At the r2SCAN+rVV10 level, GaEt3 adsorbed on bare Si(100), with buckled dimers (p(2×2)) (intact molecule, surface coverage 0.85 nm^-2) (remark: at best metastable, as a reacted form is lower in r2SCAN+rVV10) shows a shortest bond from adsorbate Ga to surface Si of 2.51 Å, a largest Ga-C bond length change, adsorbed minus free molecule of 0.066 Å, a largest C-H bond length change, adsorbed minus free molecule of 0.041 Å and a largest C-C bond length change upon adsorption of -0.018 Å.